Within WC, ZrZn<sub>3</sub> (space group Pm-3m) is found to have an E<sub>form</sub> of -0.27 eV/atom.

WCrO<sub>6</sub> (space group P4/mmm) was studied in DFT (PBEsol), where its E<sub>form</sub> equals -1.70 eV/atom.

Within MACE-MPA-0 (machine-learned potential), Sr2ZrLaO6 (space group Fm-3m) is found to have an E<sub>form</sub> of -2.95 eV/atom.

Within DFT (PBE), Ta<sub>2</sub>S<sub>5</sub> (space group Cmmm) is found to have an E<sub>form</sub> of -0.64 eV/atom.

Within DFT (PBE), Pb<sub>2</sub>BiTaO<sub>6</sub> (space group P4/mmm) (remark: doubtful: it includes the strain energy of another functional's geometry) is found to have an E<sub>form</sub> of -1.50 eV/atom.

Within DFT (PBEsol), Hf<sub>4</sub>C<sub>3</sub>Si (space group P6<sub>3</sub>/mmc) is found to have an E<sub>form</sub> of -0.96 eV/atom.

Within DFT-LDA, SrCaTa2O6 (space group Imm2) is found to have an E<sub>form</sub> of -3.27 eV/atom.

K<sub>2</sub>AgVS<sub>4</sub> (space group Fddd) was studied in PET-OMat-S+D3(BJ) (machine-learned potential), where its E<sub>form</sub> equals -1.01 eV/atom.